{"compound": "SrAgSbSe3", "space_group": "P21/m", "method": "hybrid DFT (HSE06)", "volume per atom [Å³ per atom]": 26.9}
{"compound": "intermetallic Ta3WCo8", "space_group": "P3m1", "system": "titanium dopant on a tantalum site (TiTa) (next to 12 Co, 1 Ta and 3 W), 1 in every 9 substituted", "method": "hybrid DFT (HSE06)", "substitutional energy [eV]": -0.10}
{"compound": "TiNb4Ge3 (titanium niobium germanide)", "space_group": "I4/mcm", "system": "(100) slab, 10.1 Å thin film", "method": "DFT (r2SCAN)", "γ_surf [J/m^2]": 2.46}
{"compound": "Ru3PtGeSi3", "space_group": "P4mm", "system": "(110) surface, 4.2 Å film", "method": "DFT (r2SCAN)", "γ_surf [J/m^2]": 1.20}
{"compound": "GeSi3C3Sn", "space_group": "Amm2", "system": "(010) slab, 13.8 Å thin film", "method": "DFT (PBEsol)", "γ_surf [J/m^2]": 1.41}
{"compound": "Sr2Mg6Sn3", "space_group": "P31m", "system": "neutral Mg-on-Sn antisite, 33-atom cell, from the pure elements", "method": "DFT (r2SCAN)", "formation enthalpy [eV]": 1.93}
{"compound": "B5As3Sb2", "space_group": "C2", "system": "(100) slab, 7.8 Å thin film", "method": "r2SCAN+D3(BJ)", "theoretical band gap [eV]": 0.39}
{"compound": "RuNi2Cu2", "space_group": "R-3m", "system": "(10-11) surface, 8.8 Å film", "method": "rev-vdW-DF2", "average DOS within approximately ±0.2 eV of the Fermi level [states/eV per atom]": 1.172}